Calculated properties

P21/c ZrO2 with 3.12% of the cations replaced by Co, charge-balanced by O vacancies at 1.56% site concentration, stress-free, one quasi-random Zr31CoO63 cell | DFT-PBEsol (remark: not checked against measurements) | shortest edge of the pseudocubic cell: 5.132 Å | middle edge of the pseudocubic cell: 5.198 Å | longest edge of the pseudocubic cell: 5.297 Å